CeSn (space group P6$_{3}$/mmc), (10-10) surface plane, 7.5 Å thick film
functional: DFT-HSE06
remark: doubtful: the gap is so narrow that the bands may be crossed or inverted
theoretical minimum direct band gap: 0.050 eV

orthorhombic BaTiO$_{3}$, titanium-site iridium ($\mathrm{Ir_{Ti}}$), doped with 12.5% iridium
functional: DFT-PBEsol
unit-cell edge length a: 3.963 Å
b lattice parameter: 5.633 Å
length of lattice vector c: 5.639 Å
average bond length at the dopant site (6 nearest neighbors): 2.006 Å
ΔV$_{atom}$/V$_{atom}$: -0.779 %

Cs$_{5}$CuBi$_{2}$ (space group R-3m), neutral bismuth antisite on the copper site ($\mathrm{Bi_{Cu}}$), 32 atoms per supercell
functional: optB88-vdW
remark: doubtful: the moment doesn't fit the electron count, so bands are partly filled on this k-mesh
total spin moment m$_{s}$ of the cell: 0.923 Bohr magnetons
largest single-site spin moment (m$_{max}$): 0.264 Bohr magnetons

SrZnSn$_{2}$ (space group P2$_{1}$/m), (010) surface plane, 6.8 Å thick film
functional: BEEF-vdW
remark: doubtful: it includes the strain energy of another functional's geometry
surface energy: 0.51 J m-2

Ag$_{6}$Cu (space group I4/mmm), neutral copper antisite on the silver site ($\mathrm{Cu_{Ag}}$) (site 2 of 3), 35 atoms per supercell
functional: DFT-PBEsol
D(E) averaged from about 0.4 eV below to about 0.4 eV above E$_{F}$: 0.269 states/eV per atom

KTlS$_{3}$ (space group Cc)
functional: DFT-HSE06
theoretical largest E$_{g}$ near the Fermi energy: 1.852 eV
theoretical HOMO-LUMO gap: 1.852 eV

LaCu2BiO2Se2 (space group P4mm), Cd substituting for Bi, 1 in 4
functional: DFT-PBEsol
ΔE$_{sub}$: 0.69 eV

Mg4IrCu (space group P4/mmm), neutral Cu-on-Mg antisite (13-fold site), 24-atom cell
functional: DFT-r2SCAN
average outward breathing displacement of the defect's nearest neighbours: -0.083 Å
largest atomic shift in the host crystal: 0.171 Å